Calculated properties

- the reaction Si2Cl6* → 2 SiCl3* on Si-terminated NbSi2(10-12) precovered with 6.5 CH3 per nm², 1.53 nm² cell: rev-vdW-DF2 (remark: the surface itself rearranges; the layer rearranges into a higher form than its reference, and a lower one may exist; may include a further rebuilding of the surface; further bonds break past the saddle) Si-Si distance in the transition state (breaking bond) 3.36 Å, magnitude of the transition state's imaginary frequency (rigid slab) 52 cm-1, net Bader charge on the adsorbate in the transition state -1.16 e, zero-point correction to the forward barrier -0.06 eV